- interfacial B interstitial in the coincidence cell of tetragonal MoSi2(110) on Ta-terminated WC-type TaN(0001), most stable interstitial configuration, interfacial area of 0.71 nm² per solute, 4:9 surface-cell matching, rotated 0.1°, strains of 2.8% and 2.5% applied to TaN: r2SCAN (remark: not checked against measurements; an idealized interface, with no sites tried inside the TaN) segregation energy, E_seg, with the solute at an interstitial site in bulk MoSi2 as reference (negative for attraction) -1.83 eV